Simulation summary

With PBEsol, we obtain for rhombohedral MgCaS₂ (magnesium calcium sulfide) (R-3m, No. 166) a volume of 19.8 Å³/atom.
Calculations on rhombohedral Al₄GaP₄As (R3m, No. 160) with PBEsol yield a bulk modulus of 83 GPa.